DFT results

## gaseous SbF2, name: antimony difluoride
ωB97X-D3(BJ) results
antimony–fluorine distance (centre to ligand): 1.906 Å
θ_F-Sb-F: 95 degrees